Calculated properties

- monoclinic ordered In₀.₅Ga₀.₅Sb (Cm, No. 8): MACE-MPA-0 (machine-learned potential) K_0 44 GPa
- tetragonal HgGaAlSe₄ (I4̄, No. 82): PBEsol K_0 36 GPa
- monoclinic Na₂ZnSiSe₂S₂ (C2, No. 5): r2SCAN K_0 29 GPa
- monoclinic Cu₂HgSnTeSe₃ (Cm, No. 8): MACE-MPA-0 (machine-learned potential) K_0 46 GPa
- trigonal IrPt₅Ni₃ (P31m, No. 157): PET-OMat-S (machine-learned potential) K_0 230 GPa
- rhombohedral InGaAl₃P₅ (R3m, No. 160): GFN1-xTB (tight binding) K_0 70 GPa
- MgGaBi (F-43m): LDA K_0 45 GPa
- orthorhombic Mg₃MoAs₄ (Pmn2₁, No. 31): PBEsol K_0 49 GPa
- monoclinic Mg₂Cd₂Hg₂Te₃S₃ (C2, No. 5): PET-MAD-S 1.6 (machine-learned potential) K_0 45 GPa
- tetragonal NbNi₂Mg (P4/mmm, No. 123): SevenNet-0 (machine-learned potential) K_0 163 GPa
- Ca2Pd3Cu (R-3m): MACE-MPA-0 (machine-learned potential) K_0 78 GPa
- Li2BaZrO4 (I-42m): MACE-MPA-0 (machine-learned potential) K_0 64 GPa
- trigonal Zn₂LaAs₂ (P3̄m1, No. 164): SevenNet-l3i5 (machine-learned potential) K_0 66 GPa
- cubic BTaO₄ (F4̄3m, No. 216): HSEsol K_0 149 GPa
- tetragonal PdNi₈ (I4/mmm, No. 139): PET-OMat-S (machine-learned potential) K_0 197 GPa
- CsLiZnO2 (I-4m2): PBEsol K_0 56 GPa